compound; symmetry; functional; result
Pd2InSn; Imma; DFT (r2SCAN); (ρλ)_max (worst transport axis) 16.8 ×10⁻¹⁶ Ω m²
Zr2CoBi; P2_1/m; DFT (r2SCAN); (ρλ)_max (worst transport axis) 42.8 ×10⁻¹⁶ Ω m²
Au6GaAl3; P2_1/m; DFT (r2SCAN); (ρλ)_max (worst transport axis) 22.4 ×10⁻¹⁶ Ω m²
Sr2RhPd3Bi4; P-4m2; r2SCAN+rVV10; (ρλ)_max (worst transport axis) 93.7 ×10⁻¹⁶ Ω m²
Sr2NiPt3Ga4; P-4m2; DFT (r2SCAN); (ρλ)_max (worst transport axis) 33.8 ×10⁻¹⁶ Ω m²
La2PtSi2; C2/m; DFT (r2SCAN); "(ρλ)_max (worst transport axis) 36.6 ×10⁻¹⁶ Ω m²; transport spin polarisation 11 %"
MnNi2Ge3; Cmmm; DFT (r2SCAN); (ρλ)_max (worst transport axis) 32.1 ×10⁻¹⁶ Ω m²
YRh6Sb4; P-6m2; DFT (r2SCAN); (ρλ)_max (worst transport axis) 30.5 ×10⁻¹⁶ Ω m²
La4Cu2In5; P2/m; DFT (r2SCAN); (ρλ)_max (worst transport axis) 31.1 ×10⁻¹⁶ Ω m²
Cr2RuN; R3m; DFT (r2SCAN); (ρλ)_max (worst transport axis) 24.0 ×10⁻¹⁶ Ω m²
Np2Ir3Zn; R-3m; DFT (r2SCAN); "(ρλ)_max (worst transport axis) 17.8 ×10⁻¹⁶ Ω m²; transport spin polarisation -3 %"
YRu4B4; I4_1/acd; DFT (r2SCAN); (ρλ)_max (worst transport axis) 24.6 ×10⁻¹⁶ Ω m²